Computed values

Q: What does optB88-vdW on rev-vdW-DF2 geometries give for an ordered monolayer of the carboxylic acid C13H26O2 (R-COOH → RCOO* + ½ H2, R = dodecyl) on (110) face of bare tantalum (molecules packed at 5.21 per nm², 2 to a cell) (remark: not checked against measurements; a carboxylate has bent over, and binds through its carbon too)?
A: The ΔE_rxn per molecule (vs uncoated surface + gas, negative if favourable) is -4.46 eV.

Q: What does optB88-vdW on rev-vdW-DF2 geometries give for an ordered monolayer of the carboxylic acid C8H8O2 (R-COOH → RCOO* + H*, R = benzyl, H* on a surface anion) on bare SnO2(110) in the rutile structure (molecules packed at 2.33 per nm², 1 to a cell) (remark: not checked against measurements; sensitive to the slab's thickness)?
A: The ΔE_rxn per molecule (vs uncoated surface + gas, negative if favourable) is -3.23 eV.